Simulation summary

V$_{7}$O$_{12}$ (P$\bar{1}$); r2SCAN+U; density 4.77 g/cm^3
Sc$_{2}$RbNTe$_{2}$ (P4/mmm); r2SCAN+rVV10; enthalpy of formation -1.55 eV atom⁻¹
VNaCl$_{3}$ (P6$_{3}$22); DFT-PBE; average volume per atom 24.0 Å³ per atom
NaBiFe2O5 (P4/mmm); r2SCAN+U; net magnetization 0.00 Bohr magnetons per atom